DFT results

| Formula | System | Theory | Remark | (1+/1−) charge transition level below the CBM [eV] |
|---|---|---|---|---|
| substitutional F at the O site in amorphous InGaZnO4 | host O site with Zn/Ga/In/In neighbours originally at 1.97/2.01/2.11/2.54 Å | HISS | a learned potential made the glass; not checked against measurements; one site in one model; includes a lasting rearrangement of the glass; a lower form of another sort isn't counted | -0.51 |